Task: estimate the LAK + Boltzmann transport with a constant mean free path result for Sc3RhC4 [C2/m] (r2SCAN structure, axes c < a < b) (remark: not checked against measurements).
Answer: three-axis-averaged transverse orbital Δρ/ρ(0) at Bℓ = 100 T nm (ℓ the mean free path) 3.6 %, three-axis-averaged transverse orbital Δρ/ρ(0) at Bℓ = 1000 T nm (ℓ the mean free path) 70 %, longitudinal Lorentz-force magnetoresistance Δρ/ρ0 (three-axis mean, B × mean free path = 100 T nm) 1.3 % and longitudinal Lorentz-force magnetoresistance Δρ/ρ0 (three-axis mean, B × mean free path = 1000 T nm) 18 %

Q: What does LAK + Boltzmann transport with a constant mean free path give for Cu2SnTe3 [Imm2] (r2SCAN structure, axes a < c < b) (remark: not checked against measurements; without dispersion, so weakly bound layers or chains may lie too far apart; its Fermi surface is small, so slight doping could change this greatly; it has a gap, or nearly one, in some functional, so may be no metal)?
A: The three-axis-averaged transverse orbital Δρ/ρ(0) at Bℓ = 100 T nm (ℓ the mean free path) is 5.0 %, the three-axis-averaged transverse orbital Δρ/ρ(0) at Bℓ = 1000 T nm (ℓ the mean free path) is 230 %, the longitudinal Lorentz-force magnetoresistance Δρ/ρ0 (three-axis mean, B × mean free path = 100 T nm) is 0.75 % and the longitudinal Lorentz-force magnetoresistance Δρ/ρ0 (three-axis mean, B × mean free path = 1000 T nm) is 8.8 %.

Q: What does PBEsol + Boltzmann transport with a constant mean free path give for BaGaGe [P63/mmc] (r2SCAN structure) (remark: not checked against measurements)?
A: The three-axis-averaged transverse orbital Δρ/ρ(0) at Bℓ = 100 T nm (ℓ the mean free path) is 0.91 %, the three-axis-averaged transverse orbital Δρ/ρ(0) at Bℓ = 1000 T nm (ℓ the mean free path) is 42 %, the longitudinal Lorentz-force magnetoresistance Δρ/ρ0 (three-axis mean, B × mean free path = 100 T nm) is 0.17 % and the longitudinal Lorentz-force magnetoresistance Δρ/ρ0 (three-axis mean, B × mean free path = 1000 T nm) is 7.2 %.

Task: estimate the PBEsol + Boltzmann transport with a constant mean free path result for LuMo6S8 [R-3] (r2SCAN structure) (remark: not checked against measurements).
Answer: three-axis-averaged transverse orbital Δρ/ρ(0) at Bℓ = 100 T nm (ℓ the mean free path) 1.2 %, three-axis-averaged transverse orbital Δρ/ρ(0) at Bℓ = 1000 T nm (ℓ the mean free path) 31 %, longitudinal Lorentz-force magnetoresistance Δρ/ρ0 (three-axis mean, B × mean free path = 100 T nm) 0.49 % and longitudinal Lorentz-force magnetoresistance Δρ/ρ0 (three-axis mean, B × mean free path = 1000 T nm) 16 %

Task: estimate the r²SCAN + spin-orbit coupling + Boltzmann transport with a constant mean free path result for Sr3Hg2 [P4/mbm] (r2SCAN structure) (remark: not checked against measurements; a lower, magnetic state may exist).
Answer: three-axis-averaged transverse orbital Δρ/ρ(0) at Bℓ = 100 T nm (ℓ the mean free path) 3.6 %, three-axis-averaged transverse orbital Δρ/ρ(0) at Bℓ = 1000 T nm (ℓ the mean free path) 74 %, longitudinal Lorentz-force magnetoresistance Δρ/ρ0 (three-axis mean, B × mean free path = 100 T nm) 0.51 % and longitudinal Lorentz-force magnetoresistance Δρ/ρ0 (three-axis mean, B × mean free path = 1000 T nm) 8.7 %

Task: estimate the r²SCAN + spin-orbit coupling + Boltzmann transport with a constant mean free path result for TlMo6S8 [R-3] (r2SCAN structure) (remark: not checked against measurements).
Answer: three-axis-averaged transverse orbital Δρ/ρ(0) at Bℓ = 100 T nm (ℓ the mean free path) 2.0 %, three-axis-averaged transverse orbital Δρ/ρ(0) at Bℓ = 1000 T nm (ℓ the mean free path) 50 %, longitudinal Lorentz-force magnetoresistance Δρ/ρ0 (three-axis mean, B × mean free path = 100 T nm) 1.1 % and longitudinal Lorentz-force magnetoresistance Δρ/ρ0 (three-axis mean, B × mean free path = 1000 T nm) 30 %

Task: estimate the r²SCAN + spin-orbit coupling + Boltzmann transport with a constant mean free path result for Ta5Ge3 [I4/mcm] (r2SCAN structure) (remark: not checked against measurements).
Answer: three-axis-averaged transverse orbital Δρ/ρ(0) at Bℓ = 100 T nm (ℓ the mean free path) 1.8 %, three-axis-averaged transverse orbital Δρ/ρ(0) at Bℓ = 1000 T nm (ℓ the mean free path) 63 %, longitudinal Lorentz-force magnetoresistance Δρ/ρ0 (three-axis mean, B × mean free path = 100 T nm) 0.91 % and longitudinal Lorentz-force magnetoresistance Δρ/ρ0 (three-axis mean, B × mean free path = 1000 T nm) 29 %

Q: What does PBEsol + Boltzmann transport with a constant mean free path give for Ba2Nb5O9 [P4/mmm] (r2SCAN structure) (remark: not checked against measurements)?
A: The three-axis-averaged transverse orbital Δρ/ρ(0) at Bℓ = 100 T nm (ℓ the mean free path) is 0.87 %, the three-axis-averaged transverse orbital Δρ/ρ(0) at Bℓ = 1000 T nm (ℓ the mean free path) is 49 %, the longitudinal Lorentz-force magnetoresistance Δρ/ρ0 (three-axis mean, B × mean free path = 100 T nm) is 0.10 % and the longitudinal Lorentz-force magnetoresistance Δρ/ρ0 (three-axis mean, B × mean free path = 1000 T nm) is 1.2 %.

Q: What does r²SCAN + Boltzmann transport with a constant mean free path give for SrPdTl2 [Cmcm] (r2SCAN structure, axes a < c < b) (remark: not checked against measurements)?
A: The three-axis-averaged transverse orbital Δρ/ρ(0) at Bℓ = 100 T nm (ℓ the mean free path) is 3.1 %, the three-axis-averaged transverse orbital Δρ/ρ(0) at Bℓ = 1000 T nm (ℓ the mean free path) is 63 %, the longitudinal Lorentz-force magnetoresistance Δρ/ρ0 (three-axis mean, B × mean free path = 100 T nm) is 1.3 % and the longitudinal Lorentz-force magnetoresistance Δρ/ρ0 (three-axis mean, B × mean free path = 1000 T nm) is 19 %.

Q: What does PBEsol + Boltzmann transport with a constant mean free path give for ZrHg3 [Pm-3m] (r2SCAN structure) (remark: not checked against measurements; the lattice has imaginary phonons at 295 K in one or more functionals)?
A: The three-axis-averaged transverse orbital Δρ/ρ(0) at Bℓ = 100 T nm (ℓ the mean free path) is 2.3 %, the three-axis-averaged transverse orbital Δρ/ρ(0) at Bℓ = 1000 T nm (ℓ the mean free path) is 43 %, the longitudinal Lorentz-force magnetoresistance Δρ/ρ0 (three-axis mean, B × mean free path = 100 T nm) is 0.50 % and the longitudinal Lorentz-force magnetoresistance Δρ/ρ0 (three-axis mean, B × mean free path = 1000 T nm) is 8.7 %.

Q: What does LAK + Boltzmann transport with a constant mean free path give for TiPtSi [Pnma] (r2SCAN structure, axes b < a < c) (remark: not checked against measurements)?
A: The three-axis-averaged transverse orbital Δρ/ρ(0) at Bℓ = 100 T nm (ℓ the mean free path) is 4.2 %, the three-axis-averaged transverse orbital Δρ/ρ(0) at Bℓ = 1000 T nm (ℓ the mean free path) is 170 %, the longitudinal Lorentz-force magnetoresistance Δρ/ρ0 (three-axis mean, B × mean free path = 100 T nm) is 0.90 % and the longitudinal Lorentz-force magnetoresistance Δρ/ρ0 (three-axis mean, B × mean free path = 1000 T nm) is 18 %.

Q: What does LAK + Boltzmann transport with a constant mean free path give for A15 Nb3Os [Pm-3n] (r2SCAN structure) (remark: not checked against measurements)?
A: The three-axis-averaged transverse orbital Δρ/ρ(0) at Bℓ = 100 T nm (ℓ the mean free path) is 1.3 %, the three-axis-averaged transverse orbital Δρ/ρ(0) at Bℓ = 1000 T nm (ℓ the mean free path) is 49 %, the longitudinal Lorentz-force magnetoresistance Δρ/ρ0 (three-axis mean, B × mean free path = 100 T nm) is 0.73 % and the longitudinal Lorentz-force magnetoresistance Δρ/ρ0 (three-axis mean, B × mean free path = 1000 T nm) is 15 %.

Q: What does r²SCAN + Boltzmann transport with a constant mean free path give for ScRhSi [Pnma] (r2SCAN structure, axes b < a < c) (remark: not checked against measurements)?
A: The three-axis-averaged transverse orbital Δρ/ρ(0) at Bℓ = 100 T nm (ℓ the mean free path) is 0.47 %, the three-axis-averaged transverse orbital Δρ/ρ(0) at Bℓ = 1000 T nm (ℓ the mean free path) is 22 %, the longitudinal Lorentz-force magnetoresistance Δρ/ρ0 (three-axis mean, B × mean free path = 100 T nm) is 0.18 % and the longitudinal Lorentz-force magnetoresistance Δρ/ρ0 (three-axis mean, B × mean free path = 1000 T nm) is 7.7 %.

Q: What does PBEsol + Boltzmann transport with a constant mean free path give for La6Ge3I5 [C2/m] (r2SCAN structure, axes b < c < a) (remark: not checked against measurements; without dispersion, so weakly bound layers or chains may lie too far apart)?
A: The three-axis-averaged transverse orbital Δρ/ρ(0) at Bℓ = 100 T nm (ℓ the mean free path) is 2.7 %, the three-axis-averaged transverse orbital Δρ/ρ(0) at Bℓ = 1000 T nm (ℓ the mean free path) is 71 %, the longitudinal Lorentz-force magnetoresistance Δρ/ρ0 (three-axis mean, B × mean free path = 100 T nm) is 1.1 % and the longitudinal Lorentz-force magnetoresistance Δρ/ρ0 (three-axis mean, B × mean free path = 1000 T nm) is 15 %.

Task: estimate the r²SCAN + spin-orbit coupling + Boltzmann transport with a constant mean free path result for Cs5Cd2Tl11 [Amm2] (r2SCAN structure, axes a < c < b) (remark: not checked against measurements).
Answer: three-axis-averaged transverse orbital Δρ/ρ(0) at Bℓ = 100 T nm (ℓ the mean free path) 5.5 %, three-axis-averaged transverse orbital Δρ/ρ(0) at Bℓ = 1000 T nm (ℓ the mean free path) 100 %, longitudinal Lorentz-force magnetoresistance Δρ/ρ0 (three-axis mean, B × mean free path = 100 T nm) 2.4 % and longitudinal Lorentz-force magnetoresistance Δρ/ρ0 (three-axis mean, B × mean free path = 1000 T nm) 28 %

Task: estimate the PBEsol + Boltzmann transport with a constant mean free path result for Y5Ni2Bi [I4/mcm] (r2SCAN structure) (remark: not checked against measurements).
Answer: three-axis-averaged transverse orbital Δρ/ρ(0) at Bℓ = 100 T nm (ℓ the mean free path) 5.3 %, three-axis-averaged transverse orbital Δρ/ρ(0) at Bℓ = 1000 T nm (ℓ the mean free path) 110 %, longitudinal Lorentz-force magnetoresistance Δρ/ρ0 (three-axis mean, B × mean free path = 100 T nm) 2.8 % and longitudinal Lorentz-force magnetoresistance Δρ/ρ0 (three-axis mean, B × mean free path = 1000 T nm) 37 %